DFT results

As measured, SbF3 (orthorhombic, Ama2) has a density of 4.38 g/cm³ (298 K). When antimony(III) fluoride (SbF₃) (P4/nmm, #129) is calculated with r²SCAN+rVV10 (remark: elastically unstable), the mass per unit volume is 3.31 g cm⁻³.

When K3PaU2As6 (C2/m) is calculated with r²SCAN+rVV10, the electron effective mass for density of states calculations is 17 m₀, the Nc at 300 K is 1.8e+21 cm^-3, the E(next same-spin CB) − E(lowest CB) is 0.00 eV, the mh* is 2.3 m₀, the density of states effective mass of holes is 6.3 m₀ and the hole effective density of states (Nv) at 300 K is 4e+20 cm^-3.